PBEsol ΔSCF on r2SCAN+rVV10 geometries predicts that a Ga atom (bonded to 3 C) of intact adsorbed GaMe3 on bare Ir(111) (coverage 0.98 per nm²) (remark: not checked against measurements; at best metastable, as a reacted form is lower; a charge-transfer final state, so the main line may lie higher) has a core-level Ga 2p3/2 binding-energy shift (relative to Ga bonded to 3 C in gaseous GaMe3, after adding the adsorbate-free surface's work function) of -0.46 eV.